We ran DFT-PBEsol on HfTi₂N₂ in Immm, #71 and found that its modulus of rigidity is 141 GPa and its elastic modulus (E) is 348 GPa.
When In₂₄V₇SbO₅₆ in Fmm2, #42 is calculated with DFT-HSE06, the computed energy gap is 2.9 eV.
We ran the study of adsorption in HSE06 (starting from r2SCAN's structures) on the (10-10) surface of Zr5Sn3N in P63/mcm and found that its adsorption energy E_ads of H at the HSE06 level is -0.822 eV.
When LiAs (lithium monoarsenide) in P2₁/c, #14 is calculated with DFT-r2SCAN, the total magnetic moment per atom is 0.0 μ_B/atom.
When LaSnO in P4/nmm is calculated with r2SCAN+rVV10, the total magnetic moment per atom is 0.0 μ_B/atom.
When the SrLa₂O₄(211) surface in Fd3̄m, #227 is calculated with DFT-r2SCAN (remark: may be polar), the surface energy per unit area is 1.0 J m-2.
We ran r2SCANh on α-Sr₂VO₄ and found that its E_f is -3.1 eV atom⁻¹.
We ran DFT-HSE06 on La₈Sc₇SbO₂₄ in P1, #1 (non-spin-polarized) and found that its theoretical density is 5.91 g/cm^3.